Calculated properties

With rVV10, we obtain for a 2D slab of Pd2CrO6 in C2/m (3L) a cleavage energy of 0.48 J/m2.

With rVV10, we obtain for a 2D slab of PdLi2Br6 in P-31m (1 layer thick) a cleavage energy of 0.25 J/m2.

Calculations on a 2D slab of strontium hydride iodide in P4/nmm (2L) with HSE06+D3 yield a cleavage energy of 0.17 J/m2.

With HSE06+D3, we obtain for a sheet of SrTl2O2 in R-3m (1 layer) a cleavage energy of 0.25 J/m2.